Calculated properties

[GGA-PBEsol] Zr2BiO2 [I4/mmm, no. 139]: density of states within about 0.4 eV of the Fermi energy = 0.331 states/eV per atom
[HSEsol] TiTa2Ge2(100) surface [P4/mbm, no. 127], 10.1 Å slab (remark: doubtful: it includes the strain energy of another functional's geometry): specific surface energy = 2.87 J/m²